the reaction Sc(Me-amd)3(g) + SiH3N(CH3)2(g) → ScSi(s) + CH3NCH2(g) + 3 C2H4(g) + 6 HCN(g) + 13/2 H2(g), Me-amd: N,N'-dimethylacetamidinate | r²SCAN+rVV10//rev-vdW-DF2 (remark: this method missed its lab check, putting depositions too far uphill) | electronic contribution to the reaction energy 17.46 eV | free energy change of the reaction at 200 °C, 1 bar of each gas 5.81 eV | free energy change of the reaction at 300 °C, 1 bar of each gas 3.78 eV | free energy change of the reaction at 400 °C, 1 bar of each gas 1.74 eV
Al$_{0.25}$Ga$_{0.75}$N(0001)–Al$_2$O$_3$ interface structure, O atom (bonded to 4 Al at 1.89 to 2.03 Å; 2.3 Å from the defect's centre; 3.1 Å into the amorphous Al2O3 from the interface at the N face (000-1) of Al0.25Ga0.75N) at an O vacancy (charge +2; 1.7 Å into the amorphous Al2O3 from the interface at the N face (000-1) of Al0.25Ga0.75N) in a stack | r²SCAN ΔSCF on HSE06 geometries (remark: atoms' shifts narrowly missed their lab check; one small model of the interface; the glass has partly ordered; includes a wider rearrangement of the stack) | ΔBE (O 1s, same atom, with defect minus without) 1.81 eV
orthorhombic RhSi [Pnma], Ru atom occupying a Si lattice site, chemical-potential range limited by precipitation of the pure elements or by vacancies forming spontaneously, without other compounds as competing phases | RPBE on r²SCAN geometries (remark: not checked against measurements) | defect formation energy of dissolved Ru, Rh-rich chemical potentials, bulk Ru reference 2.13 eV | defect formation energy of dissolved Ru, Si-rich chemical potentials, bulk Ru reference 3.71 eV
Ge-site vacancy close to the SiO$_2$/Si$_{0.25}$Ge$_{0.75}$(001) interface with relaxed Si$_{0.25}$Ge$_{0.75}$, d$_{int}$ = 9.0 Å in Si$_{0.25}$Ge$_{0.75}$ (interface #2), 1NN shell: 3 Ge, 1 Si | HSE06 (remark: one site in one model; one charge is only metastable; not converged with the cell's size; this method missed its lab check) | ε(-2/-3) − E$_{VBM}$, Si$_{0.25}$Ge$_{0.75}$ 0.87 eV | (-2/-3) charge transition level below the CBM of Si$_{0.25}$Ge$_{0.75}$ -0.04 eV | defect level (-2/-3) above E$_V$ of a-SiO$_2$ 5.23 eV | CTL (-2/-3) depth below the a-SiO$_2$ CBM 2.24 eV | ε(-3/-4) − E$_{VBM}$, Si$_{0.25}$Ge$_{0.75}$ 1.20 eV | (-3/-4) charge transition level below the CBM of Si$_{0.25}$Ge$_{0.75}$ -0.36 eV
additional O atom in a-W$_2$N, single-cell value without ZPE, topmost saddle of the optimal percolation path, neighbors W (1.94 Å), W (1.97 Å), W (1.99 Å) | r2SCAN (remark: not checked against measurements; the glass itself settled at a site, which makes this unsure; a cell of the glass isn't fully settled; the settled glass's own saddles weren't calculated, which makes the barrier unsure; a most stable site has a host atom moved to another place, and a lower one may have been missed; for H in metallic glasses such barriers are mostly above the measured ones; a learned potential made the glass) | energy barrier to diffusion E$_{diff}$ 3.15 eV
rearranged form of bare β-Ga2O3(010), then modified (O replaced by 2 Cl: 0.7 per nm²), recoil ejection of GaCl from the surface, 10.31 eV recoil along the outward surface normal applied to GaCl as a unit, bridging ligands included, 3 Ga-O and 1 Cl-Ga surface bonds, Ga 0.93 Å beneath the topmost atom, 1.37 nm² supercell, T = 0 K, single MD trajectory, fragment taken as the kicked atoms with any ligands carried along, less any that detached | r²SCAN molecular dynamics | kinetic energy associated with the fragment's normal velocity at 13.49 fs 8.61 eV | kinetic energy associated with the fragment's normal velocity at 26.52 fs 6.22 eV | kinetic energy associated with the fragment's normal velocity at 42.05 fs 4.03 eV | kinetic energy associated with the fragment's normal velocity at 62.44 fs 3.03 eV | kinetic energy associated with the fragment's normal velocity at 85.98 fs 2.06 eV | kinetic energy associated with the fragment's normal velocity at 112.21 fs 1.63 eV
one N$_2$ molecule on suspended graphene containing a double vacancy whose 4 edge atoms are replaced by O, permeation TS | r²SCAN+rVV10 | average in-plane displacement of the opening's nearest atoms away from the guest 0.20 Å
a-InGaZnO (In:Ga:Zn = 2:3:1), O atom (bonded to 1 In and 2 Ga; 3.21 Å from the defect) at interstitial H (charge -1; as a hydroxyl; nearest metals Ga at 2.5 Å, In at 2.7 Å, Ga at 2.9 Å, In at 2.9 Å and Ga at 3.1 Å) | r2SCAN (remark: such values missed their lab check; a learned potential made the glass; metals trap two of the electrons, and in HSE06 such forms are almost never as stable as charge +1) | nuclear quadrupole coupling constant C_Q of ¹⁷O 4.59 MHz | EFG asymmetry parameter η 0.35
α-quartz SiO$_2$ [P3$_2$21], P–Hf complex (P$_{Si}$–Hf$_{Si}$), charge 0, spin 1/2, about C1 symmetry, nucleus: O with 1 Si at 1.63 Å, 1 P at 1.73 Å and 1 Hf at 2.82 Å, 1.73 Å from the atom with the most spin | r²SCAN on HSE06 geometries (remark: this charge is never the stable one) | C$_Q$(¹⁷O) -5.80 MHz | site spin magnetisation (Voronoi-cell integration) 0.173 electrons
wurtzite GaN [P6$_3$mc], F–Sc complex (F$_{i}$–Sc$_{Ga}$), charge -1, atom: F with 1 Sc at 1.97 Å, 2 Ga at 2.01 Å and 6 N at 2.32 to 2.47 Å, part of the defect | PBEsol ΔSCF on r²SCAN geometries (remark: such values missed their lab check, which had only other elements) | ΔE$_B$(F 1s) relative to F_N (q = +2) -3.13 eV
an As vacancy near the interface of pseudomorphic In0.5Ga0.5As on InP(001), 0.8 Å into the In0.5Ga0.5As from interface 1 | HSE06 (remark: one site in one model; one charge is only metastable; this method missed its lab check) | ε(-1/-2) − E$_{VBM}$, In$_{0.5}$Ga$_{0.5}$As 1.10 eV | ε(-2/-3) − E$_{VBM}$, In$_{0.5}$Ga$_{0.5}$As 1.24 eV
uncoated TiN(100) substrate, ordered monolayer of the phosphonic acid C11H26NO3P (R-PO(OH)2 → RPO3H* + ½ H2, R = 11-aminoundecyl), 4.48 molecules/nm², 2 per cell | rev-vdW-DF2 | count of tail torsion angles in the gauche state 0 per cell | mean number of adsorbate–substrate bonds 2 per molecule | avg. bond length, adsorbate O to substrate Ti 2.07 Å
the reaction Al(CH3CH(CH2)CH3)3Cl* → Al(CH3CH(CH2)CH3)2Cl* + CH3CH(CH2)CH3* on Al-terminated NiAl(100) | harmonic transition-state theory on RPBE//rev-vdW-DF2 | log10 k$_{fwd}$ (s⁻¹) at 200 °C 11.4 | log10 k$_{fwd}$ (s⁻¹) at 300 °C 11.8 | log10 k$_{fwd}$ (s⁻¹) at 400 °C 12.0 | log10(k$_{rev}$/s⁻¹) at 300 °C, per site at unit coverages 1.8
surface step AlH(CH$_3$)$_2$(ads) → AlH(CH$_3$)(ads) + CH$_3$(ads) on Al/Ir-terminated IrAl(110) with a preadsorbed CH$_3$ coverage of 7.8 nm⁻², cell cross-section 1.02 nm^2 | r²SCAN+rVV10//rev-vdW-DF2 (remark: the same calculation in rev-vdW-DF2 missed its lab check on clean surfaces' barriers; the surface itself rearranges; the layer rearranges into a higher form than its reference, and a lower one may exist; the saddle has no imaginary mode on a rigid slab) | E$_{TS}$ − E(separately adsorbed products) 1.83 eV
clean germanium (111) surface with a 2×2 array of adatoms, reaction SiH3Cl(g) → SiH3* + Cl* (dissociative adsorption; SiH3 goes to the Ge rest atom and Cl to the Ge adatom) at an adatom and the nearest rest atom (bare Ge and bare Ge), periodic surface cell, 1.66 nm² | transition-state theory on HSE06-D3(BJ)//r²SCAN+rVV10 (remark: r2SCAN+rVV10 missed its lab check on barriers) | log10 of the reaction rate per free site in s⁻¹ from the gas at 1 Torr and 300 °C 2.1 | log10 of the reaction rate per free site in s⁻¹ from the gas at 1 Torr and 400 °C 2.0 | log10 of the reaction rate per free site in s⁻¹ from the gas at 1 Torr and 500 °C 2.0 | log10(k/s⁻¹) from the adsorbed state at 300 °C 8.0 | log10(k/s⁻¹) from the adsorbed state at 400 °C 8.5 | log10(k/s⁻¹) from the adsorbed state at 500 °C 8.8
a-InGaZnO (In:Ga:Zn = 3:1:2), In atom (with a share of the trapped electrons; neighbours O at 2.12, 2.14, 2.30 and 2.37 Å; nearest metal In at 2.87 Å; 1.69 Å from the defect) at an O vacancy with one H 4.0 Å away (charge -1; as H on metal; the missing O was bonded to 2 In and 2 Zn; the metals nearest to the vacant site are In at 1.3 Å, In at 1.7 Å, In at 2.8 Å, Zn at 3.8 Å and Ga at 3.8 Å) | LAK on r²SCAN geometries (remark: such values missed their lab check, which had only other elements; a learned potential made the glass; metals trap two of the electrons, and in HSE06 such forms are almost never as stable as charge +1) | ¹¹⁵In NQCC (C_Q) 375 MHz | EFG asymmetry parameter η 0.52